Calculated properties

## the reaction HCOOH* → HCO* + OH* on Rh(211) precovered with 1.7 (Cp) per nm², 1.78 nm² cell
RPBE//rev-vdW-DF2 results
remark: the search may have missed a lower arrangement of the layer; any barrier to entering the layer is left out
energy of the transition state relative to the gas-phase reactant: 0.55 eV